DFT results

| Crystal | Space group | System | Theory | Remark | Result |
|---|---|---|---|---|---|
| HfVC | Pmn2_1 | - | PET-OMat-S (machine-learned potential) | - | volume per atom 13.7 Å³ per atom |
| Ga5P2As2Sb | R3m | - | GFN1-xTB (tight binding) | - | volume per atom 24.3 Å³ per atom |
| VFeSb | F-43m | +1.5% strain along the [001] axis, no transverse cell relaxation | DFT (PBEsol) | - | avg. NN distance rNN 2.490 Å; d_min(V–first shell) 2.490 Å; largest V–ligand distance in the first coordination shell 2.490 Å |
| Y2O2BrI | P4mm | +4.5% shear, axes [110] and [001] | N12-SX | - | computed band gap 4.55 eV |
| L10 AuCu | P4/mmm | -2.4% strain along the [001] axis, no transverse cell relaxation | N12 | doubtful | Fermi velocity averaged over the Fermi surface 9.892 10⁵ m/s |
| TiNb5N6 | P-62m | - | r2SCAN+D3(BJ) | - | electronic density of states near the Fermi level (within about 0.4 eV) 0.285 states/eV per atom |
| ThCr2Si2-type SrRh2As2 | - | - | hybrid DFT (HSE06) | - | volume per atom 19.7 Å³ per atom |
| RbKCaSnO4 | P2/m | - | DFT (r2SCAN) | - | total (electronic + ionic) dielectric constant 10.6 |
| Ti2SiN | R-3m | - | LAK | - | volume per atom 12.8 Å³ per atom |
| ZrW2Mo5 | I4/mmm | - | PET-OMat-S (machine-learned potential) | - | ΔHf -0.02 eV/atom |
| LaAu2Cu2 | I4/mmm | - | SOGGA | - | volume per atom 18.9 Å³ per atom |
| ZrTaPt | P4/nmm | - | MS1 | - | ΔHf -0.53 eV/atom |